r2SCAN+rVV10 run on Zn/Ti co-substituted wurtzite AlN with cation-site fractions of 16.7% Zn and 16.7% Ti, relaxed lattice parameters and positions (zero stress), one Al₃₂Zn₈Ti₈N₄₈ SQS, no configurational averaging finished: mean BEC of Al perpendicular to c = 2.67 e, mean Born dynamical charge of Al along [0001] or [001] (c axis) = 2.81 e, mean BEC of Zn perpendicular to c = 1.84 e, mean Born dynamical charge of Zn along [0001] or [001] (c axis) = 2.00 e, mean BEC of Ti perpendicular to c = 3.51 e, mean Born dynamical charge of Ti along [0001] or [001] (c axis) = 3.84 e
r²SCAN run on amorphous multicomponent oxide with In, Ga and Zn cations in a mole ratio of 1:1:2, O atom (bonded to 1 In and 3 Zn at 1.91 to 2.25 Å), quenched sample no. 6, free of defects (remark: such values missed their lab check; a learned potential made the glass) finished: ¹⁷O quadrupole coupling constant (C_Q) = 2.84 MHz, electric field gradient asymmetry parameter = 0.49
rev-vdW-DF2 run on SiClI adsorbed on Si-terminated hexagonal MoSi2(10-11) (remark: the surface itself rearranges) finished: net QTAIM charge on the adsorbate = -0.19 e, work function change upon adsorption at one adsorbate per 1.07 nm² = -0.04 eV, highest harmonic vibrational frequency of the adsorbate = 508 1/cm
HSE06-D3(BJ)//r2SCAN+rVV10 run on amorphous HfO₂ with 6.7 OH/nm², reaction AlMe2(OiPr) → AlMe(OiPr)* + Me* (AlMe2(OiPr) = isopropoxodimethylaluminium), 1.19 nm² supercell (remark: not checked against measurements; one patch of a glass that a learned potential made) finished: reaction energy from the separated reactants to the adsorbed products = -2.32 eV
scalar-relativistic r2SCAN run on O–Cu pair (neutral atoms, isolated), most stable electronic state found, E = 0 for the dissociated atoms (remark: not checked against measurements) finished: interaction potential at an internuclear distance of 0.4 Å = 901.9 eV, interaction potential at an internuclear distance of 0.45 Å = 625.2 eV, interaction potential at an internuclear distance of 0.5 Å = 441.4 eV, interaction potential at an internuclear distance of 0.6 Å = 233.2 eV, interaction potential at an internuclear distance of 0.7 Å = 131.3 eV, interaction potential at an internuclear distance of 0.8 Å = 76.60 eV
BEEF-vdW on rev-vdW-DF2 geometries run on clean Ag(111), ordered monolayer of the carboxylic acid C5H10O2 (R-COOH → RCOO* + ½ H2, R = butyl) (remark: not checked against measurements; a small difference, which magnifies errors) finished: grafting energy per additional molecule between grafting densities of 3.97 and 4.63 nm⁻² (negative = favourable) = 0.4 eV, grafting energy per additional molecule between grafting densities of 4.63 and 5.56 nm⁻² (negative = favourable) = 0.0 eV
r2SCAN-D4//PBE0-D3(BJ) run on gas-phase reaction Be(NEtMe)2 → Be(NHMe)(NEtMe) + C2H4 (remark: not checked against measurements) finished: enthalpy change of the reaction at 298 K = 88.3 kJ mol⁻¹
r2SCAN+rVV10//rev-vdW-DF2 run on an adlayer of AlF on Rh(211), 1.07 nm² cell (remark: not checked against measurements; lies above a mixture of thinner and denser layers in rev-vdW-DF2; the slab's lower magnetic state isn't used) finished: average chemisorption or physisorption energy per adsorbate at 3.7 per nm², negative if bound = -4.53 eV, average chemisorption or physisorption energy per adsorbate at 6.6 per nm², negative if bound = -4.60 eV, average chemisorption or physisorption energy per adsorbate at 7.5 per nm², negative if bound = -4.51 eV, average chemisorption or physisorption energy per adsorbate at 9.4 per nm², negative if bound = -4.46 eV, average chemisorption or physisorption energy per adsorbate at 12.2 per nm², negative if bound = -4.33 eV, average chemisorption or physisorption energy per adsorbate at 13.1 per nm², negative if bound = -4.24 eV
r2SCAN+rVV10 run on H2O adsorbed on GaN(0001), with three Cl for every four top Ga atoms, coverage 0.95 per nm², intact (remark: distant slab atoms move, so it may depend on the cell's size; the slab has an unscreened polarization field) finished: net atoms-in-molecules (Bader) charge on the adsorbate = 0.02 e, adsorption-induced vacuum level shift = 0.02 eV
a collision-limit estimate on r2SCAN-D4//PBE0-D3(BJ) run on gas-phase reaction ReO3(NEtMe) → ReO3 + NEtMe (remark: not checked against measurements) finished: log10 of an upper bound on the high-pressure rate constant in s⁻¹ at 200 °C = -19.0, log10 of an upper bound on the high-pressure rate constant in s⁻¹ at 300 °C = -12.3, log10 of an upper bound on the high-pressure rate constant in s⁻¹ at 400 °C = -7.6
transition-state theory on rev-vdW-DF2//r2SCAN+rVV10 run on amorphous SiO₂ with 4.1 OH/nm², AlCl3 adsorbed on a full inhibitor layer of (dimethylamino)trimethylsilane (bound by SiMe3(NMe2) + H* → SiC3H9* + C2H7N; 2.8 per nm²), 1.45 nm² periodic slab, gas held at 10 Pa (remark: not checked against measurements; one patch of a glass that a learned potential made; the slab has a lower form; with estimated vibrations) finished: log10 of the equilibrium fractional coverage of the molecular (non-dissociated) precursor state at 250 °C, ignoring its reactions = -6.7
r2SCAN-D4//ωB97X-D3(BJ) run on reaction InF(OH)(g) + e⁻ → InF⁻(g) + OH(g) (remark: not checked against measurements) finished: thermodynamic threshold (T = 0 K) = 1.29 eV
PBE0-D3(BJ) run on gas-phase reaction YI3 + H2O → YI2(OH) + HI (remark: not checked against measurements; the saddle lies below the separated products; the reactants first form a complex; the barrier from the reactants' complex may be much higher) finished: enthalpy of activation at 298 K (one step, relative to separated reactants) = -17.5 kJ mol⁻¹, ΔS‡ (298 K, 1 bar), one step, relative to separated reactants = -125 J/(mol K)
HSE06 ΔSCF on r2SCAN+rVV10 geometries run on a-Al₂O₃ (7.2 F/nm²), Cl atom (bonded to Ta, and to Al of the surface; Cl-Ta 2.72 Å, Cl-surface Al 2.31 Å) of intact adsorbed TaCl5, θ = 0.90 nm⁻² (remark: not checked against measurements; one small patch, and a learned potential made the glass; the surface is metastable, as it has a lower form; a bond of the surface opens) finished: Cl 2p3/2 CLS (ref. Cl bonded to Ta in TaCl₅ gas, heavy-neighbour distance 2.32 Å) = -0.22 eV
transition-state theory on rev-vdW-DF2//r2SCAN+rVV10 run on bare Ru(0001), RuO4 adsorbed on a full inhibitor layer of pyridine (bound by pyridine → pyridine*; 2.5 per nm²), 1.57 nm² cell (remark: not checked against measurements; with estimated vibrations) finished: Arrhenius parameter E_a of molecular desorption at 250 °C = 2.31 eV, log10 of the molecular desorption rate constant in s⁻¹ at 150 °C = -9.8, log10 of the molecular desorption rate constant in s⁻¹ at 250 °C = -4.5, log10 of the molecular desorption rate constant in s⁻¹ at 350 °C = -0.9
r2SCAN + spin-orbit coupling run on MAX-phase V₂GeC, geometry optimized at the r²SCAN level finished: specific Sharvin conductance, (0001) plane = 0.683 ×10¹⁵ S/m², specific Sharvin conductance, (101̄0) plane = 0.655 ×10¹⁵ S/m², specific Sharvin conductance, (112̄0) plane = 0.650 ×10¹⁵ S/m², specific Sharvin conductance, (101̄1) plane = 0.654 ×10¹⁵ S/m²